First-principles data

aqueous [SeO2(OH)2], tetrahedral, singlet by B3LYP-D4/C-PCM with no outer waters => shortest bond length from Se to oxo 1.606 Å, longest bond length from Se to oxo 1.613 Å, Se–O(hydroxide) bond distance 1.750 Å